formula, space group, case, theory, remark, result, experiment
rock-salt NbC, Fm-3m, "(001) surface, 11.1 Å film", WC, doubtful: it includes the strain energy of another functional's geometry, surface energy 1.7 J/m^2, NbC (Fm-3m): mean surface energy 2.35 J/m²
hexagonal WC, No. 187, "point defect Mo_W, 12.5% Mo doping", DFT-PBE, -, lattice parameter a 2.919 Å; c lattice constant 2.844 Å; mean dopant–neighbour distance over the 6 closest atoms 2.208 Å; change in average atomic volume -0.137 %, -
GdPd3, Pm-3m, "(111) surface, 9.4 Å film", DFT-PBEsol, -, workfunction 4.1 eV, -
YAl3N4, P3m1, "(11-20) surface, 4.9 Å film", DFT-PBEsol, -, computed minimum vertical band gap 1.625 eV, -
AlInO3, No. 155, "neutral point defect V_Al, supercell size: 40 atoms", DFT-PBE, -, net μ_spin per cell 3.001 Bohr magnetons; largest atomic spin magnetic moment 0.267 Bohr magnetons, -
SnZnSb2, -, "(110) thin film, roughly 9 Å in thickness, outermost Sb sites occupied by As", DFT-PBE, -, conduction band minimum below the vacuum level 4.4 eV, -
ordered PbZr0.5Ti0.5O3, No. 99, -, DFT-PBEsol, -, V/N 14 Å^3/atom, -
V2Bi2O7Cl, No. 1, intermediate defect pair, r²SCAN+rVV10, -, net μ_spin per cell 2 Bohr magnetons; largest atomic spin magnetic moment 0.699 Bohr magnetons, -
Hf2S (10-10), No. 194, slab thickness = 8.8 Å, DFT-PBE, -, surface energy 2.0 J/m^2, -
PdCdO3, Cc, "(010) surface, 14.2 Å film", DFT-PBEsol, -, workfunction 6.2 eV, -
ordered In0.75Ga0.25P (010), No. 8, slab thickness = 4.1 Å, DFT-r2SCAN, -, surface energy 0.6 J/m^2, -
MoTaO4, No. 14, -, DFT-PBE, -, largest atomic spin magnetic moment 2.362 Bohr magnetons, -
SnGeSi8C10, P1, -, GFN1-xTB (tight binding), doubtful, electron effective mass 0.42 m0, -
monoclinic NbTe2, -, "neutral point defect V_Nb (site 1 of 2), supercell size: 27 atoms", DFT-PBEsol, -, average outward displacement of the defect's nearest neighbors -0.005 Å; greatest distance moved by any host atom 0.060 Å, -
Co6LiP4, No. 187, -, DFT-PBE, -, DOS near E_F (about ±0.4 eV) 0.595 states/eV per atom, -
cubic Laves phase V2Zr, -, "neutral antisite vanadium on the zirconium sublattice, supercell size: 24 atoms", rSCAN, doubtful, DOS near E_F (about ±0.4 eV) 1.697 states/eV per atom, -
Al2NP (11-20), No. 156, slab thickness = 10.5 Å, r²SCAN+rVV10, -, VBM depth below vacuum 5.2 eV, -
rock-salt SrS, -, "point defect N_S, 1 in every 27 substituted", r²SCAN+D3(BJ), doubtful: it includes the strain energy of another functional's geometry, substitution energy E_sub 5.5 eV, -
ordered SnGe1.5Si0.5N4, No. 8, "neutral point defect V_N (site 3 of 6), supercell size: 28 atoms", DFT-PBE, -, computed energy gap between occupied and unoccupied states 0.000 eV, -
ordered Mg0.75Zn0.25O, No. 221, "neutral point defect H_i, 32-atom supercell, elemental reference states", DFT (LDA), doubtful: it includes the strain energy of another functional's geometry, formation energy 2.5 eV, -
Pt3S4Se2, No. 164, "point defect Bi_Pt (next to 3 S and 3 Se), 16.7% Bi doping", r²SCAN+rVV10, -, computed energy gap between occupied and unoccupied states 0.000 eV, -
SnSeS (110), No. 74, slab thickness = 5.4 Å, PBE+D3(BJ), doubtful: it includes the strain energy of another functional's geometry, surface energy 0.4 J/m^2, -
NiFe3As2, No. 31, -, MACE-MPA-0 (machine-learned potential), -, K_0 128 GPa, -
ordered AlP0.375As0.625, No. 6, -, DFT-HSE06, -, computed maximum bandgap in the neighbourhood of the Fermi energy 1.997 eV; computed energy gap between occupied and unoccupied states 1.997 eV, -